Calculated properties

Hf2Si in I4/mcm, +1.2% isotropic strain within the (001) plane
functional: BEEF-vdW
frequency of the lowest Γ-point optical mode (negative values denote imaginary frequencies): 106.5 cm-1

MnCoTe in F-43m, -3% uniaxial deformation along [111]
functional: TPSS
calculated E_gap: 0.00 eV

Ag2GaAlO4 in I-4
functional: vdW-DF
volume: 14.2 A^3/atom

CsHS in P21/m
functional: DFT-PBEsol
remark: doubtful: two programs disagree under PBEsol
frequency of the lowest Γ-point optical mode (negative values denote imaginary frequencies): 14.38 cm-1

Mg4ZnS3Se2 in R3m, +1% biaxial strain in the (0001) plane, other dimensions held
functional: hybrid DFT (HSE06)
calculated E_gap: 3.19 eV

AgMg3Zn2 in Amm2
functional: PBEsol+D3(BJ)
DOS near EF (about ±0.2 eV): 0.233 states/eV per atom

Ba2Rh2Si5Ge in Amm2
functional: hybrid DFT (HSE06)
formation enthalpy: -0.60 eV per atom

Sb3GaSe4Te2 in Cm
functional: DFT (LDA)
remark: doubtful: the gap is so narrow that the bands may be inverted
electron effective mass: 0.30 m_e

SrMg2Cu2 in I4/mmm
functional: optB88-vdW
DOS near EF (about ±0.2 eV): 0.564 states/eV per atom

In2CdF4 in I4/mmm
functional: hybrid DFT (HSE06)
calculated E_gap: 1.16 eV

In2Ga3Sb5 in I-4m2
functional: DFT-PBEsol
single-crystal elastic constant C44: 31.79 GPa
isotropic Poisson ratio (VRH): 0.274
empirically estimated Vickers hardness: 3.802 GPa
isotropic aggregate VP: 3.793 km/s
speed of sound (shear waves, polycrystal): 2.115 km/s
Debye temperature from elastic wave velocities: 223.4 K

Y4S4TeSe in C2/m
functional: hybrid DFT (HSE06)
calculated E_gap: 2.63 eV